Calculated properties

Crystal & System & Theory & Remark & Result \\
\hline
Si3Ge (P-4m2) doped with indium to 7.5×10²⁰ cm⁻³ (2.08% of the silicon sites) & ordered alloy, periodic array of neutral dopants, site beside 2 Si and 2 Ge, at the undoped r2SCAN lattice, site symmetry mm2, no spin-orbit coupling & LAK on r²SCAN geometries & not checked against measurements; another form is close in energy, and other methods may prefer it & number of free holes per dopant 1 \\
one added water molecule (whole or as two hydroxyls) in amorphous In-Zn oxide (In:Zn = 1:2) & at a site beside a void where it rests at charge 0 as two hydroxyls, with O bonded to Zn at 1.95 Å, In at 2.19 Å, Zn at 2.29 Å, and O bonded to Zn at 1.96 Å, Zn at 1.98 Å, Zn at 2.46 Å, Fermi level at the conduction band minimum, against water vapour & DFT (r2SCAN) & a learned potential made the glass; not checked against measurements, and a related check on crystals missed; without dispersion; one site in one model & formation energy (charge 0) -0.94 eV \\
reaction Pt(CH3)(CO)* → Pt(CH3)* + CO* on Si-terminated PtSi(011) (axes b < a < c) & - & harmonic transition-state theory on optB88-vdW//rev-vdW-DF2 & the same calculation in rev-vdW-DF2 missed its lab check on barriers; a pose with a barely broken bond is lower & log10 of the forward rate constant in s⁻¹ (200 °C) 2.9; log10 of the forward rate constant in s⁻¹ (300 °C) 4.6; log10 of the forward rate constant in s⁻¹ (400 °C) 5.8 \\
TaCl5/TiN(100) adsorption system with a bare substrate & molecularly adsorbed at 0.86 per nm² & rev-vdW-DF2 & the same calculation in r2SCAN+rVV10 missed its lab check & adsorption energy (negative if bound) -4.09 eV \\
ferroelectric LiNbO3 & sodium dopant on a niobium site & DD-RSH-CAM & this charge state isn't settled & distance from the Na atom to its nearest neighbour, O (charge 0) 2.09 Å; displacement of the Na atom from the lattice site (charge 0) 0.48 Å; distance from the Na atom to its nearest neighbour, O (charge -4) 2.18 Å; displacement of the Na atom from the lattice site (charge -4) 0.05 Å \\
an isolated pair of neutral Ni and Ta atoms & lowest electronic state found, head-on collision, by centre-of-mass energy & scalar-relativistic ωB97M-V & not checked against measurements; lacks spin-orbit coupling, which matters here & distance of closest approach (at 1 eV) 1.744 Å; distance of closest approach (at 3 eV) 1.644 Å; distance of closest approach (at 10 eV) 1.472 Å; distance of closest approach (at 30 eV) 1.282 Å; distance of closest approach (at 100 eV) 1.055 Å \\
slab model of the orthorhombic Pca21 Hf0.5Zr0.5O2 (101) surface (free-standing, 12 cation layers) & clean slab, c as the polar axis, Hf layers alternating with Zr layers & r²SCAN+rVV10 & not checked against measurements; it may have no barrier to the lower form; only metastable & mean cation Bader charge in cation layer 7 (counted from the polarization's positive face) 2.67 e; mean cation Bader charge in cation layer 8 (counted from the polarization's positive face) 2.67 e; mean cation Bader charge in cation layer 9 (counted from the polarization's positive face) 2.67 e; mean cation Bader charge in cation layer 10 (counted from the polarization's positive face) 2.68 e; mean cation Bader charge in cation layer 11 (counted from the polarization's positive face) 2.65 e; mean cation Bader charge in cation layer 12 (counted from the polarization's positive face) 2.59 e \\
single O atom inserted into amorphous TiSi & mean over cells, at the highest saddle of the easiest endless path & DFT (r2SCAN) & a learned potential made the glass & distance from O to the nearest host atom 1.70 Å; coordination number of O 4 \\
F-terminated Si(111) with one F per top-layer Si atom & etch step (*Si)SiF3 + HF(g) → *SiH + SiF4(g) (HF breaking the last Si-Si back bond; once the site has reacted with 2 F2), surface unit cell of 1.15 nm² & RPBE//r²SCAN+rVV10 & r2SCAN+rVV10 missed its lab check on barriers; a lower path may exist; an adsorbed atom starts beneath the surface & activation barrier (from the adsorbed state) 1.46 eV; transition-state energy (relative to the separated reactants) 1.72 eV; reverse barrier (from the adsorbed products) 3.88 eV; overall barrier (largest rise from any state to a later one, desorption included) 1.72 eV \\
Mo(110), with half a layer of O in threefold hollows (2×1) & N atom (bonded to 2 C and Hf) of intact adsorbed HfCp(NMe2)3, coverage 0.89 per nm² & r²SCAN on r²SCAN+rVV10 geometries & at best metastable, as a reacted form is lower; the hole is probably overscreened in this small cell & Bader charge of N (with the core hole, counting its charge) -1.19 e; adsorbate's gain of Bader electrons with the core hole (which overstates the charge transfer) 0.46 \\
CH3C(CH2)NH2 adspecies on the Si termination of NiSi2(111) & - & rev-vdW-DF2 & this method missed its lab check on binding energies & harmonic free energy of adsorption at 10 Pa (200 °C) 0.16 eV; harmonic free energy of adsorption at 10 Pa (300 °C) 0.42 eV; harmonic free energy of adsorption at 10 Pa (400 °C) 0.67 eV \\
SiH2I2 adsorbed on amorphous Al2O3 with 7.2 OH per nm² & coverage 0.90 per nm², intact & r²SCAN+rVV10 & partly dissociated, with a bond stretched by over 18%; one small patch, and a learned potential made the glass; the surface is metastable, as it has a lower form; a bond of the surface opens & deformation energy of the surface 0.68 eV; deformation energy of the adsorbate 1.75 eV; interaction energy of the deformed adsorbate and surface -3.79 eV; nonlocal dispersion term of the adsorption energy -0.43 eV; zero-point energy change on adsorption 0.04 eV; highest harmonic wavenumber of the adsorbate 2301 cm-1 \\
Al2O3 on the cation-terminated (001) face of In0.5Ga0.5As & model's 11 O atoms bonded to two Al and one In in the amorphous Al2O3 in a stack & PBEsol on HSE06 geometries & atoms' shifts narrowly missed their lab check; one small model of the interface; the alloy is an ordered stand-in & mean initial-state O 1s binding-energy shift (relative to the mean line inside the amorphous Al2O3) 0.12 eV; lowest initial-state O 1s binding-energy shift (relative to the mean line inside the amorphous Al2O3) -0.16 eV; highest initial-state O 1s binding-energy shift (relative to the mean line inside the amorphous Al2O3) 0.74 eV \\
Ce-alloyed polar Pca2₁ HfO2 with Ce on 6.25% of cation sites & (001) epitaxial film, +3% biaxial strain, alloy modeled by one Hf30Ce2O64 SQS & r²SCAN+rVV10 & - & effective coordination number of Ce 6.6; mean bond length of Ce 2.286 Å; effective coordination number of Hf 6.5; mean bond length of Hf 2.145 Å; effective coordination number of O 3.3; mean bond length of O 2.152 Å \\
gas-phase dissociation Ru(dmbd)(CO)⁻ → Ru(CO)⁻ + dmbd & dmbd: 2,3-dimethylbutadiene & ωB97M-V//ωB97X-D3(BJ) & not checked against measurements & dissociation energy at 0 K 2.31 eV \\
(NH2 + H)/AlN(10-10) at full coverage (one NH2 atop each surface Al, one H atop each surface N) & band of the rock of NH2 bonded to Al (mixed with the wag of NH2 bonded to Al; bend of NH bonded to Al and Hf; the lower in wavenumber of 2 such; one mode per cell) at the reacting site after the step N-H* + Hf(NMe2)4 → N-Hf(NMe2)3* + HNMe2, 0.9 nm² supercell & DFT-PBEsol & the product may have lower forms; less sure, as it couples to atoms that were held & harmonic wavenumber 641 cm-1 \\